HfZrSe4 (C2/m); HSE06@PBE (remark: doubtful: the step to a band edge, which was taken from another method's bands, may not hold here); theoretical min. direct gap: 0.952 eV
Hf3TiO8 (P2/m), at 6 GPa; GW (G0W0 from PBE); theoretical band gap: 4.14 eV